## amorphous SiO2 with 4.1 OH per nm², band of the O-H stretch of OH bonded to Si (one mode per cell) at the reacting site after the step O-H* + O-SiMe2(NMe2)* → (O)2SiMe2* + HNMe2 (earlier: SiMe2(NMe2)2 binds at O-H and loses NMe2 as HNMe2), 1.5 nm² cell
rev-vdW-DF2 results
remark: one small patch, and a learned potential made the glass; the product may have lower forms
mean length of the bonds involved in the stretch: 0.970 Å

## Si(100)-(2×1), with one H on each dimer atom, band of the Si-Si stretch of Si bonded to C, two Cl and Si (mixed with the symmetric Si-Cl stretch of Cl bonded to Si; motion of the slab's own bonds; one mode per cell) at the reacting site after the step Si-H* + Si(nPr)Cl3 → Si-Si(nPr)Cl2* + HCl, 1.2 nm² cell
rev-vdW-DF2 results
remark: the product may have lower forms
mean length of the bonds involved in the stretch: 2.351 Å